First-principles data

## Pb6S2Se3Te (space group P3m1), neutral Se-on-S antisite (site 1 of 2), 36-atom cell, from the pure elements
DFT-LDA results
remark: doubtful: it includes the strain energy of another functional's geometry
E_f: 0.1 eV

## tetragonal RhPdCaGe2 (space group #119), neutral Va_{Ge} center, 25-atom cell, from the pure elements
HSE results
remark: doubtful: it includes the strain energy of another functional's geometry
E_f: 2.0 eV

## rhombohedral dithallium oxide (Tl2O) (space group #166), neutral Cu_{i} center, 24-atom cell, O-rich
rVV10 results
remark: doubtful
E_f: 0.9 eV

## rhombohedral Al2WTi4C3 (space group #160), neutral Va_{W} center, 40-atom cell, from the pure elements
HSE results
remark: doubtful: it includes the strain energy of another functional's geometry
E_f: 2.8 eV